* CsAlSe2 (Fd-3m): DFT-PBEsol (remark: without LO-TO splitting) highest phonon wavenumber at q = 0 (without LO–TO splitting) 374 cm-1
* tetragonal Ni8In2As (P4/mmm): DFT-PBE cell parameter a 3.753 Å, unit cell dimension c 10.22 Å
* Cs2AgCrCl6 (P-3m1): PET-OMat-S (machine-learned potential) (remark: without LO-TO splitting) highest phonon wavenumber at q = 0 (without LO–TO splitting) 292 cm-1
* wurtzite zinc monoselenide: PET-OMat-S (machine-learned potential) lowest optical phonon frequency at Γ (imaginary shown as negative) 53.10 cm-1